Computed values

PBEsol predicts that TaNbC2 (R-3m) has a density of states within about 0.2 eV of the Fermi energy of 0.365 states/eV per atom.